learned potential, on a structure that it relaxed and DFT didn't run on CoRh4Ge2 (P4/mmm), (001) surface plane, slab: large finished: adsorption energy of N by a learned potential, on a structure that it relaxed and DFT didn't = -0.41 eV, adsorption energy of O by a learned potential, on a structure that it relaxed and DFT didn't = 0.90 eV, adsorption energy of N less that of O by a learned potential, on a structure that it relaxed and DFT didn't = -1.31 eV
learned potential, on a structure that it relaxed and DFT didn't run on La6RuBi3Se2 (C2/m), (10-1) surface plane finished: adsorption energy of N by a learned potential, on a structure that it relaxed and DFT didn't = -1.63 eV
learned potential, on a structure that it relaxed and DFT didn't run on CoNi2OsIr4Pt2 (P4/mmm), (105) surface, slab: large finished: adsorption energy of N by a learned potential, on a structure that it relaxed and DFT didn't = -0.44 eV, adsorption energy of O by a learned potential, on a structure that it relaxed and DFT didn't = 0.35 eV, adsorption energy of N less that of O by a learned potential, on a structure that it relaxed and DFT didn't = -0.78 eV
learned potential, on a structure that it relaxed and DFT didn't run on C14 Laves phase Mo2Ni3Si, (0001) surface plane finished: adsorption energy of N by a learned potential, on a structure that it relaxed and DFT didn't = -0.88 eV, adsorption energy of O by a learned potential, on a structure that it relaxed and DFT didn't = -0.82 eV, adsorption energy of N less that of O by a learned potential, on a structure that it relaxed and DFT didn't = -0.06 eV
learned potential, on a structure that it relaxed and DFT didn't run on CoNi2Os2Pt4 (I4/mmm), (109) surface plane, slab: large finished: adsorption energy of N by a learned potential, on a structure that it relaxed and DFT didn't = -0.42 eV, adsorption energy of O by a learned potential, on a structure that it relaxed and DFT didn't = 0.16 eV, adsorption energy of N less that of O by a learned potential, on a structure that it relaxed and DFT didn't = -0.58 eV
learned potential, on a structure that it relaxed and DFT didn't run on K4SnO (F-43m), (311) surface plane finished: adsorption energy of N by a learned potential, on a structure that it relaxed and DFT didn't = 0.95 eV
learned potential, on a structure that it relaxed and DFT didn't run on Cr2TiO5 (C2/c), (10-1) surface plane finished: adsorption energy of N by a learned potential, on a structure that it relaxed and DFT didn't = 2.39 eV